crystal & space group & case & theory & result \\
\hline
CrIrGa$_{2}$ & Fm$\bar{3}$m & (110) surface plane, thickness t = 4.3 Å & PBEsol+DMFT & largest long-lived d-shell local moment in the paramagnetic state 4.139 μ_B; largest instantaneous d-shell magnetic moment 4.256 μ_B \\
Ru$_{3}$Co$_{2}$NiCu$_{2}$ & C222 & Pt incorporated on the Co sublattice (site 2 of 2), 1-in-8 replacement & PBEsol & electronic DOS in a window of about ±0.4 eV centered on the Fermi energy 1.318 states/eV per atom; spin polarization P close to the Fermi level -14.51 %; net spin magnetic moment per cell 9.364 μ_B; highest spin magnetic moment among all atomic sites 1.059 μ_B \\